| formula | space group | case | functional | result |
|---|---|---|---|---|
| hexagonal Er-Ni-Ga compound Er₃Ni₂Ga₄ | P6̄ | - | isotropic Eliashberg theory in r2SCAN | superconducting temperature by isotropic Eliashberg theory in r2SCAN, with any correction for spin-orbit coupling 0.2 K |
| In3S4 | Fd-3m | - | isotropic Eliashberg theory in r2SCAN | superconducting temperature by isotropic Eliashberg theory in r2SCAN, with any correction for spin-orbit coupling 12.4 K |
| hcp magnesium | P6₃/mmc | spin-orbit: if heavy | isotropic Eliashberg theory in r2SCAN | superconducting temperature by isotropic Eliashberg theory in r2SCAN, with any correction for spin-orbit coupling 0.0 K |
| rhombohedral Ca-Tm-Rh compound Ca₃TmRh₈ | R3m | - | isotropic Eliashberg theory in r2SCAN | superconducting temperature by isotropic Eliashberg theory in r2SCAN, with any correction for spin-orbit coupling 6.9 K |
| Zr₃InC₂ MAX phase | - | - | isotropic Eliashberg theory in r2SCAN | superconducting temperature by isotropic Eliashberg theory in r2SCAN, with any correction for spin-orbit coupling 0.0 K |
| orthorhombic Sc-Ni-Cu compound Sc₂Ni₂Cu | Immm | - | isotropic Eliashberg theory in r2SCAN | superconducting temperature by isotropic Eliashberg theory in r2SCAN, with any correction for spin-orbit coupling 0.0 K |
| rhombohedral praseodymium gallium selenide Pr₄GaSe₃ | R3̄m | spin-orbit: if heavy | isotropic Eliashberg theory in r2SCAN | superconducting temperature by isotropic Eliashberg theory in r2SCAN, with any correction for spin-orbit coupling 1.0 K |
| NiCu2Zn | P4/mmm | - | isotropic Eliashberg theory in r2SCAN | superconducting temperature by isotropic Eliashberg theory in r2SCAN, with any correction for spin-orbit coupling 0.0 K |
| tetragonal Mo-Ni-Cu compound MoNi₅Cu₂ | I4/mmm | spin-orbit: if heavy | isotropic Eliashberg theory in r2SCAN | superconducting temperature by isotropic Eliashberg theory in r2SCAN, with any correction for spin-orbit coupling 0.0 K |
| orthorhombic scandium monogermanide | Cmcm | - | isotropic Eliashberg theory in r2SCAN | superconducting temperature by isotropic Eliashberg theory in r2SCAN, with any correction for spin-orbit coupling 0.0 K |
| tetragonal Ho-Zn compound Ho₂Zn | I4/mmm | - | isotropic Eliashberg theory in r2SCAN | superconducting temperature by isotropic Eliashberg theory in r2SCAN, with any correction for spin-orbit coupling 5.5 K |
| tetragonal dinickel boride | I4/mcm | - | isotropic Eliashberg theory in r2SCAN | superconducting temperature by isotropic Eliashberg theory in r2SCAN, with any correction for spin-orbit coupling 0.0 K |
| V₂GeC MAX phase | - | - | isotropic Eliashberg theory in r2SCAN | superconducting temperature by isotropic Eliashberg theory in r2SCAN, with any correction for spin-orbit coupling 1.9 K |
| monoclinic zirconium nickel germanide Zr₂NiGe₂ | C2/m | - | isotropic Eliashberg theory in r2SCAN | superconducting temperature by isotropic Eliashberg theory in r2SCAN, with any correction for spin-orbit coupling 1.0 K |
| Zr₂AlN MAX phase | - | - | isotropic Eliashberg theory in r2SCAN | superconducting temperature by isotropic Eliashberg theory in r2SCAN, with any correction for spin-orbit coupling 0.3 K |
| orthorhombic Dy-Ni-Cd compound Dy₂Ni₂Cd₃ | Cmmm | - | isotropic Eliashberg theory in r2SCAN | superconducting temperature by isotropic Eliashberg theory in r2SCAN, with any correction for spin-orbit coupling 0.2 K |
| hexagonal scandium monosulfide | P6₃/mmc | - | isotropic Eliashberg theory in r2SCAN | superconducting temperature by isotropic Eliashberg theory in r2SCAN, with any correction for spin-orbit coupling 0.0 K |
| orthorhombic zirconium zinc nitride Zr₃ZnN | Cmcm | - | isotropic Eliashberg theory in r2SCAN | superconducting temperature by isotropic Eliashberg theory in r2SCAN, with any correction for spin-orbit coupling 1.5 K |
| tetragonal Sc-Cu compound ScCu₂ | I4/mmm | - | isotropic Eliashberg theory in r2SCAN | superconducting temperature by isotropic Eliashberg theory in r2SCAN, with any correction for spin-orbit coupling 0.0 K |
| tetragonal calcium ruthenium arsenide CaRu₂As₂ | I4/mmm | - | isotropic Eliashberg theory in r2SCAN | superconducting temperature by isotropic Eliashberg theory in r2SCAN, with any correction for spin-orbit coupling 0.0 K |
| cubic Pt-Tl compound Pt₃Tl | Pm3̄m | spin-orbit: if heavy | Eliashberg theory (on r2SCAN's linear response, with PBEsol's spin-orbit correction) | superconducting temperature by isotropic Eliashberg theory in r2SCAN, with any correction for spin-orbit coupling 0.9 K; superconducting temperature by anisotropic Eliashberg theory in r2SCAN, with any correction for spin-orbit coupling 1.1 K; electron-phonon coupling λ 0.53; logarithmic mean energy of the phonons that couple in r2SCAN, with any correction for spin-orbit coupling 9.0 meV; Sommerfeld coefficient γ in r2SCAN, with any correction for spin-orbit coupling 11.18 mJ/(mol K²); London penetration depth without defects in r2SCAN, with any correction for spin-orbit coupling 68 nm |
| tetragonal Rh-Zn compound Rh₂Zn₃ | P4/m | - | isotropic Eliashberg theory in r2SCAN | superconducting temperature by isotropic Eliashberg theory in r2SCAN, with any correction for spin-orbit coupling 0.0 K |
| rhombohedral praseodymium zirconium nitride PrZrN₂ | R3̄m | - | isotropic Eliashberg theory in r2SCAN | superconducting temperature by isotropic Eliashberg theory in r2SCAN, with any correction for spin-orbit coupling 3.3 K |
| monoclinic scandium ruthenium silicide Sc₂RuSi₂ | C2/m | spin-orbit: if heavy | isotropic Eliashberg theory in r2SCAN | superconducting temperature by isotropic Eliashberg theory in r2SCAN, with any correction for spin-orbit coupling 0.5 K |
| Sr2Au3As | Imm2 | spin-orbit: if heavy | Eliashberg theory (on r2SCAN's linear response, with PBEsol's spin-orbit correction) | superconducting temperature by isotropic Eliashberg theory in r2SCAN, with any correction for spin-orbit coupling 0.0 K; superconducting temperature by anisotropic Eliashberg theory in r2SCAN, with any correction for spin-orbit coupling 0.0 K; electron-phonon coupling λ 0.21; logarithmic mean energy of the phonons that couple 9.5 meV; Sommerfeld coefficient γ in r2SCAN, with any correction for spin-orbit coupling 3.57 mJ/(mol K²); product of λ and the phonons' mean square energy in r2SCAN, with any correction for spin-orbit coupling 31 meV² |
| rhombohedral zirconium niobium carbide ZrNb₃C₄ | R3̄m | - | isotropic Eliashberg theory in r2SCAN | superconducting temperature by isotropic Eliashberg theory in r2SCAN, with any correction for spin-orbit coupling 14.0 K |
| tetragonal Ba-Mg compound Ba₂Mg | I4/mmm | - | isotropic Eliashberg theory in r2SCAN | superconducting temperature by isotropic Eliashberg theory in r2SCAN, with any correction for spin-orbit coupling 0.0 K |
| trigonal Mg-In compound Mg₂In₇ | P3̄1m | - | isotropic Eliashberg theory in r2SCAN | superconducting temperature by isotropic Eliashberg theory in r2SCAN, with any correction for spin-orbit coupling 2.9 K |
| orthorhombic Ba-Mg-Ag compound BaMg₁₀Ag₂ | Fmmm | - | isotropic Eliashberg theory in r2SCAN | superconducting temperature by isotropic Eliashberg theory in r2SCAN, with any correction for spin-orbit coupling 0.1 K |
| Ti6O2N | P-31m | - | isotropic Eliashberg theory in r2SCAN | superconducting temperature by isotropic Eliashberg theory in r2SCAN, with any correction for spin-orbit coupling 6.3 K |
| orthorhombic yttrium selenide Y₃Se₄ | Cmmm | - | isotropic Eliashberg theory in r2SCAN | superconducting temperature by isotropic Eliashberg theory in r2SCAN, with any correction for spin-orbit coupling 0.0 K |
| orthorhombic Pr-Mg-Rh compound PrMg₂Rh | Cmcm | - | isotropic Eliashberg theory in r2SCAN | superconducting temperature by isotropic Eliashberg theory in r2SCAN, with any correction for spin-orbit coupling 1.0 K |